Compound	Symmetry	Method	Mean atomic volume [Å^3/atom]
MoW<sub>2</sub>Si<sub>6</sub>	C2/m, #12	PBE	14